Simulation summary

Pt2CoPdGe2Si2 in Pm by PBEsol => density of states within about 0.2 eV of the Fermi level 0.294 states/eV per atom